First-principles data

- CsCl-type CdLu: r2SCAN bulk elastic modulus 69 GPa
- monoclinic MoMnF₅ (C2/c, no. 15): r²SCAN+U (remark: elastically unstable) elastic stiffness constant C46 5.6 GPa
- tetragonal Zn₉Ni₂Y (I4₁/amd, no. 141): r2SCAN Y 4d projected DOS at the Fermi level (states/eV per Y atom) 1.23, Ni 3d projected DOS at the Fermi level (states/eV per Ni atom) 0.88, Zn 3d projected DOS at the Fermi level (states/eV per Zn atom) 0.012
- trigonal SrSbAsO₆ (P312, no. 149): r²SCAN shifted to the HSE06 gap refractive index perpendicular to the c axis at 589 nm 1.83, c-axis refractive index at 589 nm 1.78
- monoclinic MnZnAs₂O₇ (P2₁/c, no. 14): r²SCAN+U average QTAIM charge of Zn 1.46 e, average QTAIM charge of Mn 1.61 e, average QTAIM charge of As 2.87 e, average QTAIM charge of O -1.26 e
- orthorhombic NiCa₄ (Ibam, no. 72): r2SCAN d_NN(Ca–Ni) 2.92 Å
- orthorhombic BiPd₅Mg₆ (Immm, no. 71): r2SCAN interband contribution to ε_2 at 3 eV 7.0, interband contribution to ε_2 at 5 eV 4.3
- triclinic NH₄ZnBP₂O₈ (P-1, no. 2): r2SCAN electron effective mass m* 0.58 m_0
- orthorhombic Al₈Rh₂Ti (Immm, no. 71): r2SCAN wavelength at the reflectance minimum 510 nm, reflectance at the dip 46 %
- hexagonal Zn₆Sc₂Si₃ (P-62m, no. 189): r2SCAN average atomic basin volume of scandium from Bader analysis 12.4 Å3, average atomic basin volume of zinc from Bader analysis 15.0 Å3, average atomic basin volume of silicon from Bader analysis 21.1 Å3
- Mg4TaNb3N8 (R-3m): r2SCAN Re(ε) at 633 nm 2.2, imaginary part of the dielectric function at 633 nm 0.77
- cubic Al₄TiY (F-43m, no. 216): r2SCAN interband contribution to ε_2 at 3 eV 20, interband contribution to ε_2 at 5 eV 9.5